First-principles data

boron grain-boundary diffusion along the CSL Σ5 (210)[001] symmetric tilt boundary in face-centred cubic copper was studied in RPBE (remark: the same calculation in r2SCAN missed its lab check), where its energy barrier for interstitial boron migration parallel to [001] equals 0.83 eV.

B diffusion along the Σ11 (113)[1-10] symmetric tilt grain boundary in bcc W was studied in RPBE (remark: the same calculation in r2SCAN missed its lab check), where its energy barrier for interstitial boron migration parallel to [1-10] equals 2.20 eV and its energy barrier for interstitial boron migration parallel to [33-2] equals 5.24 eV.

B diffusion along the coincidence interface of Ru(0001) with Ta-terminated WC-type TaN(0001) (16:13 coincidence cell, rotation angle 13.9°, TaN strained by 2.2% and 2.2%) was studied in DFT-PBEsol (remark: the same calculation in r2SCAN missed its lab check; an idealized interface), where its energy barrier for interstitial boron migration parallel to [2-1-10] equals 2.76 eV and its energy barrier for interstitial boron migration parallel to [01-10] equals 2.76 eV.

Within DFT-PBEsol, B interface diffusion at the Rh(111) ∥ TaN(0001) CSL interface (WC-type TaN, N termination) (16:13 coincidence cell, rotation angle 13.9°, TaN strained by 1.5% and 1.5%) (remark: the same calculation in r2SCAN missed its lab check; an idealized interface) is found to have an energy barrier for interstitial boron migration parallel to [-101] of 1.75 eV and an energy barrier for interstitial boron migration parallel to [1-21] of 1.75 eV.